Calculated properties

complex of TaH2(CH3O)3 with SiH3OCH3 formed when TaH(CH3O)4 and SiH4 exchange ligands in the gas phase, in the singlet electronic state
functional: ωB97X-D3(BJ)
entropy relative to the separated reactants at 298 K and 1 bar: -154.7 J/(mol K)
Ta–Si distance for the extra bond between the two reactants: 3.25 Å
order of the additional tantalum-silicon bond between the two reacting species from Mayer analysis: 0.14
q_Hirshfeld (first reactant fragment): 0.05 e

pristine Al(111), ordered monolayer of the carboxylic acid C19H38O2 (R-COOH → RCOO* + ½ H2, R = octadecyl)
functional: r2SCAN+rVV10 on rev-vdW-DF2 geometries
remark: not checked against measurements; a thicker slab binds a little more weakly; a small difference, which magnifies errors
reaction energy ΔEr per molecule inserted into the monolayer (from 3.63 to 4.15 molecules/nm², negative if downhill): -3.9 eV
reaction energy ΔEr per molecule inserted into the monolayer (from 4.15 to 4.84 molecules/nm², negative if downhill): -2.9 eV

Ni30Al45N25 in amorphous form, quenched from the melt
functional: DFT-PBEsol
remark: its elements have begun to separate, so it may depend on the cell's size; not fully relaxed; a learned potential made the glass
mass-to-volume ratio m/V: 4.67 g/cm^3

gaseous ZnMe2(NHMe2), name: (dimethylamine)dimethylzinc
functional: G0W0@ωB97X-D3(BJ)//ωB97X-D3(BJ)
remark: not checked against measurements
ionisation energy of occupied level 8, counted from the highest, degenerate levels grouped: 14.6 eV
ionisation energy of occupied level 9, counted from the highest, degenerate levels grouped: 15.4 eV
ionisation energy of occupied level 10, counted from the highest, degenerate levels grouped: 15.9 eV
ionisation energy of occupied level 11, counted from the highest, degenerate levels grouped: 16.5 eV
ionisation energy of occupied level 12, counted from the highest, degenerate levels grouped: 17.6 eV
ionisation energy of occupied level 13, counted from the highest, degenerate levels grouped: 20.9 eV

β-Si3N4(10-10) slab capped with 4.5 NH2/nm² and 4.5 NH/nm², etch step (*N)SiF3 + HF(g) + H2O(g) → *NH + H2O(g) + SiF4(g) (HF breaking the last Si-N back bond, with H2O as the proton's relay; once the site has reacted with 2 HF; the site also has a dative bond to *NH2), A_cell = 1.32 nm²
functional: RPBE//r2SCAN+rVV10
remark: r2SCAN+rVV10 missed its lab check on barriers
activation energy from the adsorbed state: 1.19 eV
energy of the transition state with respect to the infinitely separated reactants: 0.49 eV
activation energy of the reverse reaction starting from the adsorbed products: 1.80 eV
effective barrier (largest energy rise from an earlier to a later state along the pathway, including desorption): 1.19 eV

Ta2N in P-3m1, free-standing 0.98 nm thick (0001) film, 6 atomic layers, both faces Ta-terminated and cut 1.26 Å above the next N layer, 300 K, current along [1-100]
functional: RPBE on rescaled r2SCAN geometries
remark: not checked against measurements
G_ball/W (ΔEF = -0.2 eV): 10.5 G₀/nm
G_ball/W (ΔEF = -0.1 eV): 8.02 G₀/nm
G_ball/W (ΔEF = +0.1 eV): 7.57 G₀/nm
G_ball/W (ΔEF = +0.2 eV): 7.68 G₀/nm

vitreous ZnSnO3, reaction Zn-O + H2 → Zn-H + H-O of one molecule with one Zn-O bond, at a representative 2.07 Å Zn–O bond, attacked Zn coordinated by 4 O, leaving O by 3 Zn and 1 Sn at 80°, 109° and 125° to the bond
functional: rev-vdW-DF2 on r2SCAN+rVV10 geometries
remark: barely checked against measurements; a learned potential made the glass; other bonds change too; probably about 0.2 eV too low, to judge by coupled cluster on molecules; the search is unsure in glasses with a metal; reducing the cations instead may be far more favourable; includes the molecule's move from another atom, where it may react more easily; a higher saddle may lie on the way
E_act with respect to the molecule's most favorable state next to the bond: 1.16 eV

Cl-terminated Si(100)-(2×1) (one Cl per dimer atom), etch step (*Si)2(*SiCl)SiCl + Cl(g) → Si-Cl-Si, with the radical bridging the two atoms whose bond has parted (Cl• breaking the Si-Si dimer bond; doped with As; As in place of a subsurface Si, two bonds from the site), A_cell = 1.18 nm²
functional: HSE06-D3(BJ)//r2SCAN+rVV10
remark: for very heavy doping, and the dopant's effect is uncertain by about 0.1 eV; its electronic state is in doubt; its k-points omit Γ, so the gap may be too wide
theoretical thin-slab band gap including surface states after the reaction step and removal of any gaseous product: 0.16 eV
position of the slab's highest occupied electronic level after the step and loss of any gaseous product (vacuum level set to zero): -4.30 eV
position of the slab's lowest empty electronic level after the step and loss of any gaseous product (vacuum level set to zero): -4.13 eV

α-quartz SiO2 in P3221, S on O's site next to Zr on Si's site, charge -1, spin 1/2, about C1 symmetry, nucleus: O with 2 Si at 1.62 Å, 3.3 Å from the atom with the most spin
functional: r2SCAN on HSE06 geometries
nuclear quadrupole coupling constant of ¹⁷O: -5.08 MHz
net spin within the atom's Voronoi cell: 0.015 electrons

reaction Cu(iPr-amd)* → Cu* + iPr-amd* on Al-terminated θ-CuAl2(001) precovered with 1.1 iPr-amd per nm², 1.83 nm² cell, iPr-amd: N,N'-diisopropylacetamidinate
functional: harmonic transition-state theory on rev-vdW-DF2
remark: this method missed its lab check on clean surfaces' barriers; the barrier may be too high, as the path starts above the reactants' lowest state; the saddle has no imaginary mode on a rigid slab; the surface itself rearranges; the layer rearranges into a higher form than its reference, and a lower one may exist; may be too fast, as any rise to the separated fragments isn't counted
log10 of the forward rate constant in s⁻¹ at 200 °C: 1.9
log10 of the forward rate constant in s⁻¹ at 300 °C: 3.9
log10 of the forward rate constant in s⁻¹ at 400 °C: 5.4
log10(reaction probability per collision from the gas) at 300 °C, site blocking by the layer ignored: 0.0

α-quartz GeO2 in P3121, fluorine–yttrium defect pair (F_O–Y_Ge), charge -1, spin 1/2, about C1 symmetry, nucleus: F with 1 Y at 2.16 Å and 1 Ge at 2.17 Å, part of the defect, 2.17 Å from the atom with the most spin
functional: DD-PBE0 on HSE06 geometries
remark: this charge is never the stable one
¹⁹F isotropic hfc constant: 634 MHz
¹⁹F dipolar hyperfine coupling T (A∥ = A_iso + 2T): 216 MHz
net spin within the atom's Voronoi cell: 0.129 electrons

amorphous-phase Ga2O3, Ga atom (with a share of the trapped electrons; neighbours O at 1.91, 1.95 and 2.01 Å; nearest metal Ga at 2.45 Å; 1.63 Å from the defect) at an O vacancy with one H 2.5 Å away (charge -1; as H on metal; the missing O was bonded to 3 Ga; the metals nearest to the vacant site are Ga at 1.1 Å, Ga at 1.6 Å, Ga at 2.5 Å, Ga at 3.1 Å and Ga at 3.4 Å)
functional: HSE06 ΔSCF on r2SCAN geometries
remark: not checked against measurements; a learned potential made the glass; metals trap two of the electrons; without the cell's charged background, about 0.2 eV higher per unit of positive charge
Ga 2p core-level binding energy shift relative to the Ga average in the defect-free film: -0.07 eV

Si(OH)F2-NHSiH3 + NH4⁺/HF2⁻ reaction in water (Si–N cleavage, silicon nitride cluster model), 1 M pre-complexed etchant, +3 explicit H2O, associative route, alternative to the lowest route found
functional: r2SCAN-D4/SMD//B3LYP-D4
remark: this method missed its lab check; ωB97M-V's Si-N barriers are far below those from measured etch rates
ΔG‡(25 °C, largest rise from reactants or any earlier minimum): 26.6 kJ mol⁻¹

Ta occupying a Sc site at the coincidence-site-lattice Σ3 (112)[1-10] symmetric tilt boundary in L1_2 Al3Sc, energetically preferred site, 1.64 nm² of boundary area per solute atom
functional: DFT-r2SCAN
distance between the tantalum solute and its closest aluminum neighbor: 2.73 Å
atoms-in-molecules (AIM) charge of the Ta solute atom: -1.07 e
atomic volume of the Ta solute (Voronoi): 16.1 Å^3

amorphous indium gallium zinc oxide with an atomic ratio of In:Ga:Zn = 2:3:1, Ga atom (with a share of the trapped electrons; neighbours O at 1.84, 1.88 and 1.89 Å; nearest metal In at 2.63 Å; 4.05 Å from the defect) at interstitial H (charge -1; as a hydroxyl; nearest metals Zn at 2.3 Å, Zn at 2.4 Å, Ga at 2.5 Å, Ga at 2.6 Å and Zn at 2.7 Å)
functional: HSE06 ΔSCF on r2SCAN geometries
remark: not checked against measurements; a learned potential made the glass; metals trap two of the electrons, and in HSE06 such forms are almost never as stable as charge +1; without the cell's charged background, about 0.2 eV higher per unit of positive charge
Ga 2p core-level binding energy shift relative to the Ga average in the defect-free film: -0.56 eV

orthorhombic Hf0.5Zr0.5O2 sandwiched between two TiN(111) electrodes, O atom (bonded to 2 Hf at 2.03 to 2.05 Å and 1 Zr at 2.23 Å; 2.8 Å from the defect's centre; 4.2 Å into the orthorhombic Hf0.5Zr0.5O2 from the electrode's outer plane that the polarization points towards) at Al on Zr's site (2.8 Å into the orthorhombic Hf0.5Zr0.5O2 from the electrode's outer plane that the polarization points towards) in a stack
functional: LAK ΔSCF on r2SCAN geometries
remark: atoms' shifts narrowly missed their lab check; one small model of the interface; the stack's own moments are left out; the oxide's binding energies are probably too high
O 1s BE (vs. EF, calibrated to one measured line): 531.13 eV

the aqueous cleavage of the Si-O bond of Si(OSiH3)(OH)2-OH (a cluster model of SiO2) by H3PO4 with H3O⁺, 3 further explicit waters, etchant at 1 mol/L, its parts already together, associative path
functional: B3LYP-D4/C-PCM
remark: this method missed its lab check
ΔG at 25 °C from the lower to the upper of the two points defining the ωB97M-V barrier: 67.8 kJ mol⁻¹

MFM capacitor at V = 0 (film: Pca21 Hf0.5Zr0.5O2 (001), both electrodes: W (110)), 8 cation planes thick, ordered alloy, bcc W strained to fit the film, abrupt single-domain model, polarization counted from cubic fluorite, polarized from bottom to top, one added O atom between cation planes 4 and 5 from the bottom, one per 79 Å², neutral cell, planes counted from the interface the polarization points away from
functional: r2SCAN+rVV10
remark: not checked against measurements
out-of-plane polar cation–anion displacement δz in cation plane 2: 0.30 Å
out-of-plane polar cation–anion displacement δz in cation plane 3: 0.31 Å
out-of-plane polar cation–anion displacement δz in cation plane 4: 0.28 Å
out-of-plane polar cation–anion displacement δz in cation plane 5: 0.30 Å
out-of-plane polar cation–anion displacement δz in cation plane 6: 0.31 Å
out-of-plane polar cation–anion displacement δz in cation plane 7: 0.32 Å

amorphous indium gallium zinc oxide with an atomic ratio of In:Ga:Zn = 1:1:4, O atom (bonded to 2 Ga and 2 Zn at 1.91 to 2.10 Å), defect-free quenched configuration #6
functional: HSE06 on r2SCAN geometries
remark: such values missed their lab check; a learned potential made the glass
¹⁷O QCC (C_Q): 1.75 MHz

dissociation of adsorbed SiH2I2 into adsorbed SiHI2 and adsorbed H on the Si-terminated (011) surface of PtSi (b < a < c setting) precovered with 10.1 F per nm², slab cell with a surface area of 1.58 nm²
functional: harmonic transition-state theory on optB88-vdW//rev-vdW-DF2
remark: the same calculation in rev-vdW-DF2 missed its lab check on clean surfaces' barriers; the surface itself rearranges; the layer rearranges into a lower form than its reference; an adsorbed state may be short-lived; it may split as it lands; the layer has a lower arrangement that the search missed; counts from the reactant's rearranged layer; the top may be too high, as its layer is in a higher form than the reactant's; may include a further rebuilding of the surface
log10 of the forward rate constant in s⁻¹ at 200 °C: 8.5
log10 of the forward rate constant in s⁻¹ at 300 °C: 9.0
log10 of the forward rate constant in s⁻¹ at 400 °C: 9.4

θ-Al2O3, hafnium–nitrogen defect pair (Hf_Al–N_O), charge -1, spin 1/2, on the Al site with 6 O at a mean 1.93 Å and the O site with 4 Al at a mean 1.93 Å, about Cs symmetry, nucleus: Al with 6 O at 1.80 to 1.97 Å, 3.06 Å from the atom with the most spin, mean of 2 alike
functional: r2SCAN on HSE06 geometries
remark: the isotropic part lacks core polarization
isotropic component of the aluminum-27 hyperfine interaction: 63.9 MHz
²⁷Al dipolar hyperfine coupling b (A∥ = a_iso + 2b): 1.75 MHz

H adatom on O-precovered, Si-terminated Mo3Si(110) (5.9 O/nm²), slab cell with a surface area of 1.35 nm²
functional: optB88-vdW//rev-vdW-DF2
remark: the same calculation in rev-vdW-DF2 missed its lab check on clean surfaces
formation energy relative to H2(g): -0.06 eV
weakening of adsorption relative to the clean surface (positive if weaker): -0.03 eV

amorphous indium gallium zinc oxide with an atomic ratio of In:Ga:Zn = 10:1:1, O atom (bonded to 2 In and 1 Ga; 2.87 Å from the defect) at interstitial H (charge -1; as H on metal; nearest metals In at 1.9 Å, In at 2.2 Å, Ga at 2.9 Å, Zn at 2.9 Å and In at 3.1 Å)
functional: LAK on r2SCAN geometries
remark: such values missed their lab check; a learned potential made the glass; usually not the lowest form at this charge
¹⁷O QCC (C_Q): 4.91 MHz

amorphous form of GaF3, reaction Ga* + 3 F* + 3 Zn(C2H5)2(g) → Ga vacancy + Ga(C2H5)3(g) + 3 ZnF(C2H5)(g) at a top Ga atom (originally bonded to 5 F), 1.39 nm² slab cell
functional: rev-vdW-DF2//r2SCAN+rVV10
remark: r2SCAN+rVV10 missed its lab check on which materials etch; one site of one small amorphous model
ΔE_rxn per atom removed (overall reaction): 1.64 eV

(100)-oriented Si0.5Ge0.5 with a 2×1 surface whose dimer atoms each carry one H, etch step (*Si)GeF3 + HF(g) + H2O(g) → *SiH + GeF4(g) + H2O(g) (HF breaking the last Ge-Si back bond, with H2O as the proton's relay; once the site has reacted with 2 HF), initial coordination shell of the reacting Ge: 3 F at 1.73, 1.75 and 1.75 Å plus 1 Si at 2.39 Å, scissile bond 2.39 Å, supercell area 1.22 nm²
functional: r2SCAN+rVV10
remark: one random arrangement of the alloy
transition-state imaginary frequency ν‡ (lower limit): 1097 cm-1

ZnF2(110) with a single extra ZnF2 formula unit, reaction Zn* + F* + HCOOH(g) → Zn(HCOO)* + HF(g) at the added Zn atom (originally bonded to 5 F), 1.65 nm² slab cell
functional: r2SCAN+rVV10
remark: not checked against measurements
reaction energy of the ligand uptake step: -0.61 eV

a single Au adatom at a close-packed step of W(110)
functional: r2SCAN+rVV10
remark: this method missed its lab check on metal adatoms; the slab's magnetism may be an artefact
adsorption energy at the base of the step, with respect to an isolated atom (negative means binding): -4.550 eV

gaseous Nb(tBu)F4⁻, doublet, anion of: (tert-butyl)tetrafluoroniobium
functional: ωB97X-D3(BJ)
lowest Hirshfeld spin population on a single F atom: 0.01
highest Hirshfeld atomic spin density on any F atom: 0.06

Hf at the Σ13 (320)[001] symmetric tilt grain boundary in fcc Cu, areal solute density 1/0.69 nm⁻²
functional: DFT-r2SCAN
remark: not checked against measurements
segregation energy to the free surface, referenced to a substitutional solute in bulk Cu, most favourable site on either fracture surface (negative favours segregation): -0.32 eV

HfO2 (polar orthorhombic Pca2₁) doped with Sc on 12.5% of the cation sublattice and charge-balanced by vacancies on 3.12% of O sites, (001) epitaxial film, biaxial strain of +2%, alloy modelled by one Hf28Sc4O62 SQS, spatially uniform switching where the spacer layers turn polar and the polar layers turn into spacers
functional: HSE06 on r2SCAN+rVV10 geometries
theoretical band gap (at the transition state): 4.70 eV

otherwise hydrogen-terminated diamond(111), reaction H(g) + SiH2Cl* → SiH2* + HCl(g) (abstraction by a radical) at a surface C atom, H* on an C next to the site, 0.88 nm² cell
functional: transition-state theory on RPBE//r2SCAN+rVV10
remark: r2SCAN+rVV10 missed its lab check on barriers
log10 of the reaction rate per free site in s⁻¹ from the gas at 1 Torr and 700 °C: 3.8
log10 of the reaction rate per free site in s⁻¹ from the gas at 1 Torr and 900 °C: 4.1
log10 of the reaction rate per free site in s⁻¹ from the gas at 1 Torr and 1100 °C: 4.3

an O vacancy near the interface of Al2SiO5 on GaN(0001), 0.8 Å into the amorphous Al2SiO5 from interface 1, the Ga face, (0001), of GaN against Al2SiO5, total charge 0, reaction: the O vacancy + H2 → 2 H on its cations
functional: DFT-r2SCAN
remark: one path at one site in one model; the reactants have a lower arrangement; not checked against measurements
ETS − EIS: 0.37 eV
reaction energy: -0.81 eV